First-principles data

We ran ωB97X-D3(BJ) on the metathesis reaction RuOF4 + Al(C2H5)3 → RuO(C2H5)F3 + Al(C2H5)2F in the gas phase and found that its entropy of reaction at 298 K and 1 bar is 13.2 J/(mol K) and its ΔZPVE from reactants to products is 4.3 kJ/mol.
We ran PBEsol ΔSCF on r2SCAN+rVV10 geometries on a Ti atom (in C6H18N3Ti; bonded to 3 N, and to F of the surface) of reacted Ti(NMe2)4 (split into C6H18FN3Ti (with F from the slab, with no bond to the surface) and C2H6N (on Si)) on Si(100)-(2×1), with one F on each dimer atom (coverage 0.85 per nm²) (remark: its lab check passed, but had no case like this; its calibration, in a metal, may not carry over; other products may be lower; less sure for a transition metal in a compound) and found that its BE(Ti 2p3/2) relative to E_vac of the surface prior to adsorption (single-line experimental calibration) is 461.45 eV.
We ran r2SCAN+rVV10 on an isolated slab with 8 metal-atom layers built from bulk ferroelectric Pca21 Hf0.5Zr0.5O2 in the (011) orientation (polar axis c, Hf and Zr in alternate planes, 1×2 cell, with 3 × (OH⁻ added on the positive face and H⁺ added on the negative face) per 75 Å² cell) (remark: not checked against measurements; it may have no barrier to the lower form; only metastable) and found that its percent change in the distance between cation planes 7 and 8 with respect to the bulk (counting from the positively polarized surface) is -6.5 %.
We ran optB88-vdW//rev-vdW-DF2 on the reaction Ir(hfac)(CO)2* → Ir(CO)2* + hfac* on Ir(211) precovered with 2.2 B per nm² (1.82 nm² cell, hfac: hexafluoroacetylacetonate) (remark: the same calculation in rev-vdW-DF2 missed its lab check on clean surfaces' barriers; DFT didn't follow the whole path; it binds differently on the clean surface) and found that its coverage-induced shift of the transition-state energy from its clean-surface value, both relative to the gas phase is 1.37 eV.
When the reaction Ge-Ge + H2 → Ge-H + H-Ge of one molecule with one Ge-Ge bond in a-GeSe (at one 2.55 Å bond picked as typical, with the attacked Ge bonded to 2 Se and 2 Ge, and the leaving Ge to 3 Se and 1 Ge at angles of 105°, 115° and 132° to the bond) is calculated with transition-state theory on r2SCAN+rVV10 (remark: not checked against measurements; a learned potential made the glass; other bonds change too; may be several orders of magnitude too high; includes a lasting rearrangement of the glass; a higher saddle may lie on the way; no tunnelling or back reaction), the base-10 logarithm of the per-bond reaction rate in s⁻¹ under equilibrium with the gas phase (p = 1 bar, T = 25 °C) is -20.5.
We ran RPBE//rev-vdW-DF2 on the reaction Ru(dmbd)(CO)3* → Ru(dmbd)(CO)2* + CO* on Al-terminated RuAl(100) precovered with 14.9 Al per nm² (1.61 nm² cell, dmbd: 2,3-dimethylbutadiene) (remark: the saddle has no imaginary mode on a rigid slab; the surface itself rearranges; the layer is metastable; the saddle is mainly another motion than the bond's breaking) and found that its transition-state energy relative to the gas-phase reactant is 1.33 eV and its coverage-induced shift of the transition-state energy from its clean-surface value, both relative to the gas phase is 0.23 eV.
When Al on Zn's site next to interstitial H in ZnTe [F-43m] (charge 0, C3v symmetry) is calculated with HSE06 at r2SCAN's lattice, the d(Al–H) at the defect (64-atom host supercell, 1 k-point) is 1.610 Å.
When Li on Ga's site next to interstitial H in β-Ga2O3 [C2/m] (charge 0, spin 1/2, on the Ga site with 4 O at a mean 1.84 Å, about C1 symmetry, nucleus: Ga with 4 O at 1.82 to 1.86 Å, 3.3 Å from the atom with the most spin) is calculated with DFT-HSE06, the CQ(⁶⁹Ga) is 17.1 MHz, the ηQ is 0.68, the Voronoi atomic spin population ρ is -0.002 electrons, the Ns↑ − Ns↓ in the atom's PAW sphere is -0.001 electrons, the l = 1 component of the spin population in the atom's PAW sphere is -0.002 electrons and the atomic d spin population ρd (PAW sphere) is 0.001 electrons.
We ran ωB97M-V/SMD//B3LYP-D4 on the aqueous cleavage of the Ge-O bond of Ge(OH)3-OGe(OH)3 (a cluster model of GeO2) by acid hydrolysis with H3O⁺ (no further explicit waters, etchant at 1 mol/L, associative path) (remark: this method missed its lab check; with so few waters the separated reactants lie too high, so the etchant seems too reactive) and found that its G(reactant complex) − G(separated reactants) at 25 °C is -20.0 kJ/mol, its Gibbs free energy of the first transition state (Ge-O bond formation and H transfer) relative to the separated reactants at 25 °C is 36.6 kJ/mol, its Gibbs free energy of the intermediate (adduct) relative to the separated reactants at 25 °C is -4.3 kJ/mol, its Gibbs free energy of TS2 (Ge–O bond cleavage) relative to the separated reactants at 25 °C is 30.7 kJ/mol and its free energy of the product complex with respect to the isolated reactants at 25 °C is 9.8 kJ/mol.
We ran DD-r2SCAN on substitutional Cd on the Ga site in zinc-blende GaP (in its lowest form at each charge) (remark: not checked against measurements) and found that its isotropic elastic dipole in charge state -1 with the Fermi level at the VBM (positive for lattice expansion) is 5.0 eV.
When an In atom (bonded to 6 O at 2.09 to 2.25 Å) in amorphous In2O3 (defect-free, quenched sample 7) is calculated with HSE06 on r2SCAN geometries (remark: such values missed their lab check, which had only other elements; a learned potential made the glass), the nuclear quadrupole interaction constant C_Q(¹¹⁵In) is -123 MHz.
When a Cl atom (in Cl3Si; bonded to Si, and to Al of the surface; Cl-Si 2.14 Å, Cl-surface Al 2.42 Å) of the adsorbed product of the step Si2Cl6 → SiCl3* + SiCl3* (SiCl3 = trichlorosilyl) on bare AlN (10-10) substrate (coverage 1.08 per nm²) is calculated with r2SCAN on r2SCAN+rVV10 geometries (remark: the product may have lower forms), the Q_Bader of Cl (ground state) is -0.80 e, the final-state Bader charge of Cl, including the core-hole charge is -0.08 e and the ΔN_Bader of the adsorbate (core-hole state minus ground state, overestimates charge transfer) is 0.18.
We ran r2SCAN on HSE06 geometries on antisite C on the Si sublattice adjacent to interstitial C in 4H-SiC (4H polytype, charge +1, spin 1/2, on the quasi-cubic site of Si, about Cs symmetry, nucleus: C with 1 C at 1.47 Å and 3 Si at 1.90 to 2.02 Å, 2.34 Å from the atom with the most spin) (remark: in a test radical the isotropic part was over 25% off the all-electron value) and found that its ¹³C Fermi contact term a is 55.2 MHz and its ¹³C anisotropic hyperfine parameter b (A∥ = a + 2b) is 4.08 MHz.
When a free-standing 0.74 nm diameter [10-10] nanowire of Pd2Al3 [P-3m1] (20 atoms per repeat, as Al12Pd8, 300 K, current along the wire) is calculated with DFT-r2SCAN (remark: not checked against measurements; partly reconstructed from the ideal cut; a lower structure may have been missed), the ballistic Landauer conductance is 2.43 G₀, the ballistic conductance per unit cross-sectional area is 0.433 ×10¹⁵ S/m², the specific ballistic conductance (G/A) divided by its bulk value is 0.791 and the fraction of bulk conductivity at the same constant scattering time is 0.402.
We ran r2SCAN+rVV10 on the ligand transfer O* + GeF4 → O-GeF3* + F*, which hands F to a top Mo atom (originally bonded to 6 O) on α-MoO3 (010), clean surface (1.29 nm² cell) (remark: the slab may be too thin) and found that its d_F-Mo (new bond, product) is 1.98 Å and its d_Ge-O (new bond, product) is 1.77 Å.
We ran rev-vdW-DF2 on the band of the C-H stretch of CH2 bonded to C and three Ru (the lower in wavenumber of 2 such; one mode per cell) at the reacting site before the step Et* + H* → C2H6 (earlier: C2H6 dissociates at a bond to H) on clean (0001) surface of ruthenium (1.0 nm² cell) (remark: not checked against measurements) and found that its per-cell infrared absorption intensity for light polarized normal to the surface is 3.8 km/mol.